Computed values

Compound, Space group, Functional, Result
CaAgAl₂, "R-3m, No. 166", r²SCAN, Im ε_inter at ħω = 3 eV 10; Im ε_inter at ħω = 5 eV 4.4
Nb₄Rh₅Ir, "P-1, No. 2", r²SCAN, Im ε_inter at ħω = 3 eV 25; Im ε_inter at ħω = 5 eV 13
La₆SiSe₂S₃, "C2/m, No. 12", r2SCAN+rVV10, Im ε_inter at ħω = 0.5 eV 49; Im ε_inter at ħω = 0.75 eV 12; Im ε_inter at ħω = 1 eV 5.3; Im ε_inter at ħω = 1.25 eV 3.8; Im ε_inter at ħω = 1.5 eV 4.3; Im ε_inter at ħω = 2 eV 5.2
ScMg₈, "I4/mmm, No. 139", r²SCAN, Im ε_inter at ħω = 3 eV 6.6; Im ε_inter at ħω = 5 eV 1.1
DyAuIn, "P-62m, No. 189", r²SCAN, Im ε_inter at ħω = 3 eV 17; Im ε_inter at ħω = 5 eV 5.6
La₆RhIr₂Pt, "R3, No. 146", r²SCAN, Im ε_inter at ħω = 0.5 eV 48; Im ε_inter at ħω = 0.75 eV 37; Im ε_inter at ħω = 1 eV 32; Im ε_inter at ħω = 1.25 eV 26; Im ε_inter at ħω = 1.5 eV 21; Im ε_inter at ħω = 2 eV 12
La₂ScAg, "Imm2, No. 44", r²SCAN, Im ε_inter at ħω = 0.5 eV 108; Im ε_inter at ħω = 0.75 eV 62; Im ε_inter at ħω = 1 eV 42; Im ε_inter at ħω = 1.25 eV 30; Im ε_inter at ħω = 1.5 eV 22; Im ε_inter at ħω = 2 eV 19
CuAuO2, I4122, r²SCAN, Im ε_inter at ħω = 0.5 eV 13; Im ε_inter at ħω = 0.75 eV 21; Im ε_inter at ħω = 1 eV 9.7; Im ε_inter at ħω = 1.25 eV 6.5; Im ε_inter at ħω = 1.5 eV 6.8; Im ε_inter at ħω = 2 eV 1.7
Ba2Pt3AgGa4, P-4m2, r²SCAN, Im ε_inter at ħω = 3 eV 7.5; Im ε_inter at ħω = 5 eV 5.5
Ta4GaC2As, P-6m2, r²SCAN, Im ε_inter at ħω = 0.5 eV 56; Im ε_inter at ħω = 0.75 eV 51; Im ε_inter at ħω = 1 eV 33; Im ε_inter at ħω = 1.25 eV 28; Im ε_inter at ħω = 1.5 eV 20; Im ε_inter at ħω = 2 eV 20
YSc₂PtGa₃Ge₂, "Amm2, No. 38", r²SCAN, Im ε_inter at ħω = 3 eV 18; Im ε_inter at ħω = 5 eV 9.1
YB₄ (yttrium tetraboride), "P4/mbm, No. 127", r²SCAN, Im ε_inter at ħω = 0.5 eV 53; Im ε_inter at ħω = 0.75 eV 44; Im ε_inter at ħω = 1 eV 28; Im ε_inter at ħω = 1.25 eV 14; Im ε_inter at ħω = 1.5 eV 9.4; Im ε_inter at ħω = 2 eV 7.3
Ru₃Ge₇, "Im-3m, No. 229", r²SCAN, Im ε_inter at ħω = 3 eV 24; Im ε_inter at ħω = 5 eV 15
ScTi₂GaN, "P4/mmm, No. 123", r²SCAN, Im ε_inter at ħω = 0.5 eV 30; Im ε_inter at ħω = 0.75 eV 23; Im ε_inter at ħω = 1 eV 21; Im ε_inter at ħω = 1.25 eV 17; Im ε_inter at ħω = 1.5 eV 13; Im ε_inter at ħω = 2 eV 21
Y₈GeAs₃Te₃, "R-3m, No. 166", r2SCAN+rVV10, Im ε_inter at ħω = 0.5 eV 33; Im ε_inter at ħω = 0.75 eV 14; Im ε_inter at ħω = 1 eV 7.0; Im ε_inter at ħω = 1.25 eV 4.8; Im ε_inter at ħω = 1.5 eV 5.3; Im ε_inter at ħω = 2 eV 6.3
LiSr2Pd4As3, P-4m2, r²SCAN, Im ε_inter at ħω = 3 eV 8.2; Im ε_inter at ħω = 5 eV 5.1